H-passivated Si(111), reaction SiCl4(g) + H* → SiCl3* + HCl(g) (exchange with a surface group; the two bonds swap partners) at a surface Si atom, 1.15 nm² supercell by rev-vdW-DF2//r²SCAN+rVV10 (remark: not checked against measurements) → transition-state energy above the adsorbed reactants 2.41 eV, transition state energy E_TS referenced to the non-interacting reactants 2.10 eV, transition-state energy relative to the adsorbed products 1.92 eV, overall energy barrier including desorption (largest rise from any state to a subsequent one) 2.41 eV
amorphous Si3N4, surface groups: 4.3 NH2/nm² + 4.3 NH/nm², reaction CH3O3S* + H2 → MeSO3H + H* at a full inhibitor layer of methanesulfonic acid (bound by MeSO3H + NH2* → CH3SO3* + NH3; 3.4 per nm²), 1.16 nm² supercell by ωB97M-V//r²SCAN+rVV10 (remark: r2SCAN+rVV10 missed its lab check on layers' densities and losses; its edge-sharing tetrahedra may be unusually reactive; one patch of a glass that a learned potential made; the slab has a lower form) → ΔE‡ (from the adsorbed state) 2.30 eV, ΔE_TS (vs. separated reactants) 2.23 eV, reaction energy before product desorption, relative to the separated reactants 0.97 eV, reaction energy to the fully separated products, referenced to the separated reactants 1.69 eV, by-product desorption energy 0.71 eV
clean Si(001)-2×1, with one As atom in the nearest like top site that isn't bonded to the site, reaction GeH4(g) → GeH3* + H* (dissociative adsorption) at the two atoms of one dimer (bare Si and bare Si), 2.36 nm² cell by rev-vdW-DF2//r²SCAN+rVV10 (remark: r2SCAN+rVV10 missed its lab check on barriers) → transition-state energy relative to the adsorbed state 0.35 eV, relative energy of the transition state (zero = separated reactants) -0.01 eV, energy barrier of the reverse step 2.22 eV
bare (110) face of molybdenum, reaction InCp → In* + C5H5* (InCp = (cyclopentadienyl)indium), 1.12 nm² supercell by RPBE//r²SCAN+rVV10 (remark: r2SCAN+rVV10 missed its lab check on barriers; a higher saddle may lie on the way; the adsorbed molecule has a nearly broken bond) → ΔE‡ (from the adsorbed state) 0.07 eV